DFT results

Crystal & Symmetry & Method & Result \\
\hline
Al5P3As2 & R3m & GGA-PBE & lattice constant a 3.957 Å; cell length c 48.44 Å \\
CuCrTe2 & P-4m2 & DFT-LDA & net magnetization 0.8 μB per atom \\